Computed values

At the MACE-MPA-0 (machine-learned potential) level, Mn4HgSeTe4 (space group I-4) (remark: not the ground state) shows an elastic constant C44 of 18.40 GPa, a Poisson's ratio (Hill average) of 0.351, a longitudinal speed of sound in a polycrystal of 3.350 km/s, a transverse speed of sound in a polycrystal of 1.603 km/s and an elastic Debye temperature of 168.8 K.